{"compound": "Mn2CoAl", "space_group": "F-43m", "system": "vanadium on the manganese site (next to 4 Co and 4 Mn), substitution level 1/16", "method": "MACE-MPA-0 (machine-learned potential)", "substitution energy [eV]": -0.54}